- Sn(NMe2)4 adsorbed on bare Co(0001), 0.68 intact molecules per nm²: r2SCAN+rVV10 (remark: at best metastable, as a reacted form is lower in r2SCAN+rVV10) shortest bond from adsorbate Sn to surface Co 2.77 Å, shortest bond from adsorbate N to surface Co 2.16 Å, largest Sn-N bond length change upon adsorption 0.149 Å, largest C-N bond length change upon adsorption 0.017 Å